Compound; Space group; Functional; Computed Eg (direct) [eV]
rhombohedral KTlBa2Br6; R3; AM05; 4.354